compound, symmetry, case, functional, remark, result
LuV2O6, C2/m, -, DFT (r2SCAN), -, net moment 0.1 μB/atom
AlBN2, Pmm2, at 6 GPa, hybrid DFT (HSE06), -, calculated band gap 3.8 eV
Mg8S3Se4Te, P4/mmm, -, hybrid DFT (HSE06), -, calculated smallest direct gap 2.591 eV
BeSiP2, "Amm2, no. 38", -, hybrid DFT (HSE06), -, volume 17 Å³/atom
iron titanium silicide (Fe4Ti3Si), "Im-3m, no. 229", -, DFT (PBEsol), -, density of states within about 0.2 eV of the Fermi level 0.194 states/eV per atom
MnGeF4, R-3m, -, PBEsol+SOC, -, net moment 0.8 μB/atom
ordered Cd0.625Hg0.375Se0.75Te0.25, "R3m, no. 160", +1.5% uniaxial deformation along [1-100], HISS, -, calculated band gap 0.5 eV
Ba2CaMgCd2N2As2, "Cm, no. 8", -, PET-MAD-S 1.6 (machine-learned potential), -, bulk modulus 58 GPa
SbGa3Se4Te2, "Cm, no. 8", -0.8% uniaxial deformation along [100], DFT (r2SCAN), -, "energy relative to the unstrained cell 0.302 meV/atom; uniaxial stress, positive in tension -0.359 GPa"
Pt-Ag compound PtAg3, "Pm-3m, no. 221", -, WC, doubtful: it includes the strain energy of another functional's geometry, energy relative to the I4/mmm structure -5.16 meV/atom
iron molybdenum boride (FeMoB2), "Amm2, no. 38", -, DFT-LDA, -, density of states within about 0.2 eV of the Fermi level 0.656 states/eV per atom; mean Fermi velocity 2.958 10⁵ m/s; spin polarisation near the Fermi level -24.91 %; largest spin moment on one atom 1.532 μB
lithium barium copper arsenide (LiBa2CuAs2), "P-6m2, no. 187", -, PET-OMat-S (machine-learned potential), -, energy of formation -0.8 eV/atom
Mg4HfSiO8, "P3m1, no. 156", -, rMS-RPBEl, -, volume 12 Å³/atom
Sc-Ir-Cu-Zn compound Sc4IrCu2Zn, "R-3m, no. 166", -, hybrid DFT (HSE06), -, volume 18 Å³/atom
hafnium manganese telluride (HfMnTe4), "P-3m1, no. 164", -, r2SCAN+rVV10, -, volume 29 Å³/atom
Pb2SiGe2, "R3m, no. 160", -, hybrid DFT (HSE06), -, calculated band gap 0.0 eV
FePSe4, "C2/m, no. 12", -, hybrid DFT (HSE06), -, net moment 0.2 μB/atom
Cr-In compound Cr3In, "Pm-3n, no. 223", -, DFT (r2SCAN), -, density 8.388 g/cm³; mean distance to the nearest neighbour 2.445 Å; lattice constant a 4.751 Å; mean distance from the In site to its 12 nearest neighbours 2.656 Å
In4Ge3, R-3m, -, DFT (PBEsol), -, volume 24 Å³/atom
hafnium vanadium molybdenum nitride (HfVMo2N4), "P3m1, no. 156", -, DFT (r2SCAN), "doubtful: the average over energy may be far from the value at the Fermi level itself, and can even change the other way", density of states within about 0.2 eV of the Fermi level 0.444 states/eV per atom
LaBaO2Br, "I4mm, no. 107", -, DFT (PBEsol), doubtful, hole mass (harmonic mean over directions) 3.586 m_e
MnCo3Ge2O8, "Imma, no. 74", -, PBE+U, -, largest spin moment on one atom 4.600 μB
cobalt iridium molybdenum oxide (Co2IrMoO8), "C2/m, no. 12", -, PBE+U, -, energy of formation -1.4 eV/atom
CrCo2Ni9, P4/mmm, -, MACE-MPA-0 (machine-learned potential), without LO-TO splitting, top optical phonon 260 cm-1
WTaSe4, Cmm2, -, r2SCAN+rVV10, -, volume 22 Å³/atom
titanium vanadium oxide (TiVO3), "R3c, no. 161", -, TPSS, not the ground state, largest spin moment on one atom 1.850 μB
C14H10, "P21, no. 4", pressure: 2 GPa, r2SCANh, -, calculated smallest direct gap 3.335 eV
Mg2InSbO6, "R3, no. 146", -, DFT (PBEsol), -, lowest optical phonon at the zone centre (negative if imaginary) 164.7 cm⁻¹; mean electronic relative permittivity 4.056; long-wavelength refractive index (mean over directions) 2.014; birefringence (extraordinary less ordinary index) -0.005
PbSi4C, "P3m1, no. 156", -, DFT (r2SCAN), -, density of states within about 0.4 eV of the Fermi level 0.166 states/eV per atom
C4Br4S3, "P-1, no. 2", -, r2SCAN+D3(BJ)-ATM, doubtful, hole mass (harmonic mean over directions) 2.935 m_e
La6SbBi5, C2/m, -1.5% uniaxial strain along [100], DFT (PBEsol), -, volume 35 Å³/atom
KBe2BO3Br2, "R32, no. 155", -, DFT (PBEsol), -, hole mass (harmonic mean over directions) 1.483 m_e